TASK gives TeAsCl (P3m1, #156) a harmonic mean of the directional hole effective masses of 0.953 m_e.
WC predicts that KAgC2N2 (R-3m) has a harmonic mean of the directional hole effective masses of 3.287 m_e.
r2SCAN gives caesium hexachlorotantalate (C2/m, #12) (remark: doubtful) a harmonic mean of the directional hole effective masses of 3.317 m_e.
PBEsol predicts that corundum-type Mg4Ta2O9 (+3% biaxial strain in the (11-20) plane, other dimensions held) (remark: doubtful) has a harmonic mean of the directional hole effective masses of 1.230 m_e.
PBEsol predicts that NaO2I (C2/c, #15) has a harmonic mean of the directional hole effective masses of 2.829 m_e, a Voigt–Reuss–Hill shear modulus of 13.58 GPa, a Young's modulus (Voigt–Reuss–Hill average) of 35.66 GPa, a ν_VRH of 0.313 and a polycrystalline longitudinal elastic wave velocity vl of 3.268 km s⁻¹.
BEEF-vdW gives Sc2GaF9 (P-3m1, #164) (-3.6% uniaxial strain along [0001], other dimensions held) (remark: doubtful) a harmonic mean of the directional hole effective masses of 3.228 m_e.
PBEsol gives ordered Sc0.6In0.4N (Immm, #71) a harmonic mean of the directional hole effective masses of 0.530 m_e, a Voigt–Reuss–Hill shear modulus of 125.1 GPa, a Young's modulus (Voigt–Reuss–Hill average) of 309.9 GPa, a ν_VRH of 0.238 and a polycrystalline longitudinal elastic wave velocity vl of 7.695 km s⁻¹.
PBEsol+D4 gives ordered Mg0.8Zn0.2Se0.2Te0.8 (Cm, #8) (remark: doubtful) a harmonic mean of the directional hole effective masses of 0.389 m_e.
PBEsol predicts that actinium sesquioxide (P-3m1, #164) (-1% biaxial strain in the (0001) plane) has a harmonic mean of the directional hole effective masses of 1.171 m_e, a strain energy Es of 2.547 meV/atom and an average in-plane normal stress (+ tensile, − compressive) of -2.228 GPa.
PBEsol predicts that C4H7BrINO2 (Cc) has a harmonic mean of the directional hole effective masses of 3.608 m_e.
LDA predicts that ZrGeO4 (Cmmm) has a harmonic mean of the directional hole effective masses of 1.659 m_e.
WC gives Mg2Cu4SiGeS6Se2 (Cm) (at 10 GPa) a harmonic mean of the directional hole effective masses of 0.516 m_e.
r²SCAN+D3(BJ) gives C2Cl4 (P2_1/c, #14) (at 2 GPa) a harmonic mean of the directional hole effective masses of 2.125 m_e.
LDA predicts that ordered Mg0.25Hg0.75S (P-43m, #215) has a harmonic mean of the directional hole effective masses of 0.171 m_e, a Voigt–Reuss–Hill shear modulus of 11.93 GPa, a Young's modulus (Voigt–Reuss–Hill average) of 33.78 GPa, an elastic stiffness coefficient c11 of 75.18 GPa and an elastic stiffness coefficient c12 of 62.80 GPa.
TASK predicts that Ga2InB2As5 (Imm2) has a harmonic mean of the directional hole effective masses of 0.357 m_e.
r2SCAN gives wurtzite-stannite CZGeSe (remark: doubtful: the gap is so narrow that the bands may be inverted) a harmonic mean of the directional hole effective masses of 0.144 m_e.